Calculated properties

When NaCd₃ in Fm-3m, cubic is calculated with DFT (PBE), the near-Fermi-level density of states (DOS, window half-width ≈ 0.4 eV) is 0.310 states/eV per atom.

When a (0001) film of In2O3 (about 10 Å thick, with Y for the outermost In) is calculated with revTPSS, the calculated E_g is 1.90 eV.